Simulation summary

crystal; symmetry; system; method; Seebeck coefficient (1e+18 cm⁻³ doping, 600 K) [uV/K]; Seebeck coefficient (1e+19 cm⁻³ doping, 600 K) [uV/K]; Seebeck coefficient (1e+20 cm⁻³ doping, 600 K) [uV/K]; Seebeck coefficient (1e+21 cm⁻³ doping, 600 K) [uV/K]
TaNb3V4O20; Pm; n-type carriers; r2SCAN + spin-orbit coupling; -612; -415; -227; -78